Calculated properties

formula	space group	system	functional	remark	surface energy [J m-2]
BiW2Se4Br3	P312	(10-12) surface	r²SCAN	may be polar	0.41
CdS2(102) surface	No. 113	-	r2SCAN+rVV10	-	0.37